crystal & space group & system & theory & remark & result \\
\hline
rhombohedral Zr3S2Se4 & R3, #146 & - & GFN1-xTB (tight binding) & doubtful: it relaxed to a cell whose proportions differ from the given one's by over 8% & min. optical phonon freq. at Γ (imag. as negative) 48.21 cm-1 \\
trigonal Ta2Nb2CN & P3m1, #156 & (11-20) biaxial strain, ε = -1% & r2SCAN & - & min. optical phonon freq. at Γ (imag. as negative) 73.47 cm-1 \\
tetragonal CrNi2Ag & P4/mmm, #123 & - & HSE06 & - & min. optical phonon freq. at Γ (imag. as negative) 96.40 cm-1 \\
orthorhombic CdBe2S2Se & Imm2, #44 & under uniaxial strain of -0.8% in the [100] direction & r2SCAN & - & min. optical phonon freq. at Γ (imag. as negative) 85.50 cm-1; one-third of the trace of the high-frequency dielectric tensor 5.590; direction-averaged n(0) 2.364 \\
monoclinic MgPSe2Br & C2/m, #12 & - & PET-OMat-S (machine-learned potential) & - & min. optical phonon freq. at Γ (imag. as negative) 33.31 cm-1; average κL at 300 K 1.230 W m-1 K-1; orientation-averaged phonon thermal conductivity at 300 K for isotopically pure material 1.238 W m-1 K-1 \\
tetragonal MgAg2SnSe4 & I-42m, #121 & - & r2SCAN & - & min. optical phonon freq. at Γ (imag. as negative) 35.14 cm-1 \\
In5P2As3 & I-4m2 & - & GFN1-xTB (tight binding) & - & min. optical phonon freq. at Γ (imag. as negative) 13.00 cm-1 \\
SrH2PbO2BrCl & Cm & +2% uniaxial strain along [100] & r2SCAN & - & min. optical phonon freq. at Γ (imag. as negative) 48.66 cm-1; one-third of the trace of the high-frequency dielectric tensor 3.505; direction-averaged n(0) 1.872 \\
orthorhombic In4SbAs5 & Imm2, #44 & at the lattice parameters of In4GaAs5 & PBEsol & - & min. optical phonon freq. at Γ (imag. as negative) -32.83 cm-1 \\
tetragonal TiPt4Al3 & P4/mmm, #123 & - & PBEsol & - & min. optical phonon freq. at Γ (imag. as negative) -55.95 cm-1 \\
orthorhombic tantalum monoboride & Cmcm, #63 & (001) biaxial strain, ε = +0.8% & MACE-MPA-0 (machine-learned potential) & - & min. optical phonon freq. at Γ (imag. as negative) 157.7 cm-1 \\
orthorhombic Hf2VSi2Ge & Cmmm, #65 & at the lattice parameters of Ti2VSi2Ge & PBEsol & - & min. optical phonon freq. at Γ (imag. as negative) 52.35 cm-1 \\
rhombohedral MgBiO3 & R-3, #148 & (10-10) biaxial strain, ε = +1% & r2SCAN & - & min. optical phonon freq. at Γ (imag. as negative) 95.50 cm-1 \\
BiRhI6 & C2 & -2.25% uniaxial strain along [100] & r2SCAN+D3(BJ) & - & min. optical phonon freq. at Γ (imag. as negative) 20.41 cm-1 \\
cubic Zr2MoAu & Fm-3m, #225 & - & LDA & - & min. optical phonon freq. at Γ (imag. as negative) 128.3 cm-1 \\
monoclinic Y2C3N6 & C2/m, #12 & (001) biaxial strain, ε = -1.2% & PBEsol & - & min. optical phonon freq. at Γ (imag. as negative) 111.8 cm-1; one-third of the trace of the high-frequency dielectric tensor 4.714; direction-averaged n(0) 2.171 \\
ZrMnCoGe & F-43m & on the lattice of TiMnCoGe & PET-OMat-S (machine-learned potential) & - & min. optical phonon freq. at Γ (imag. as negative) 243.5 cm-1 \\
Ba4BiAsO8 & Cmmm & +0.75% uniaxial strain along [100] & MACE-MPA-0 (machine-learned potential) & - & min. optical phonon freq. at Γ (imag. as negative) -52.76 cm-1 \\
tetragonal AlTiPt6 & P4/mmm, #123 & - & PBEsol & - & min. optical phonon freq. at Γ (imag. as negative) 87.01 cm-1; phonon-induced electrical resistivity parallel to the basal plane at 300 K 27.79 micro-ohm cm; 300 K lattice-scattering resistivity along c 26.98 micro-ohm cm; λ 0.240; electronic mean free path at T = 300 K 7.009 nm \\
Pb3MgSeTe3 & Amm2 & - & PBEsol & - & min. optical phonon freq. at Γ (imag. as negative) 27.65 cm-1 \\
tetragonal BaTeSe2 & P4mm, #99 & - & PET-OMAD-S (machine-learned potential) & - & min. optical phonon freq. at Γ (imag. as negative) 49.22 cm-1 \\
Ge3C & R-3m & +2.4% biaxial strain in the (0001) plane & r2SCAN & - & min. optical phonon freq. at Γ (imag. as negative) 57.68 cm-1 \\
orthorhombic aluminum niobate & Pnc2, #30 & under uniaxial strain of +2.4% in the [100] direction & PBEsol & - & min. optical phonon freq. at Γ (imag. as negative) 148.2 cm-1 \\
A15 V3Ge & Pm-3n, #223 & under uniaxial strain of -1% in the [001] direction & PBEsol & - & min. optical phonon freq. at Γ (imag. as negative) 112.7 cm-1 \\
trigonal NbTi5C6 & P-3m1, #164 & under uniaxial strain of +1.5% in the [0001] direction & PBEsol & - & min. optical phonon freq. at Γ (imag. as negative) 108.6 cm-1 \\
graphite (carbon) & P6_3/mmc, #194 & +2% strain along [1-100], no Poisson relaxation & vdW-DF3-opt1 & - & min. optical phonon freq. at Γ (imag. as negative) 48.15 cm-1 \\
rhombohedral In3GaP2Sb2 & R3m, #160 & ε_biax = +3.6% in the (0001) plane, all other strains zero & SevenNet-0 (machine-learned potential) & - & min. optical phonon freq. at Γ (imag. as negative) 30.96 cm-1 \\
Cs2VMnF6 & Fm-3m & - & PBEsol+U & - & min. optical phonon freq. at Γ (imag. as negative) 81.45 cm-1 \\
orthorhombic Al5N2P3 & Imm2, #44 & at the lattice parameters of Al5N2As3 & PBEsol & - & min. optical phonon freq. at Γ (imag. as negative) 122.8 cm-1 \\
orthorhombic Ge3Si7 & Imm2, #44 & under uniaxial strain of -0.5% in the [010] direction & HSE06 & - & min. optical phonon freq. at Γ (imag. as negative) 84.68 cm-1 \\
In3Ga2AsSb4 & R3m & -1.5% uniaxial strain along [0001] & SOGGA & - & min. optical phonon freq. at Γ (imag. as negative) 25.32 cm-1 \\
triclinic Tl3Ga3SeS2Te3 & P1, #1 & - & MACE-MPA-0+D3(BJ) (machine-learned potential) & - & min. optical phonon freq. at Γ (imag. as negative) 36.85 cm-1 \\